DFT results

Calculations on the P_Si–P_Si complex in beta-silicon nitride (charge -1, spin 1/2, about C1 symmetry, nucleus: Si with 4 N at 1.72 to 1.74 Å, 2.59 Å from the atom with the most spin) with PBEsol on HSE06 geometries (remark: this charge is never the stable one; the isotropic part lacks core polarization) yield an isotropic part of the ²⁹Si hyperfine tensor of -15.1 MHz and a ²⁹Si dipolar hyperfine coupling T (A∥ = a_iso + 2T) of -2.45 MHz.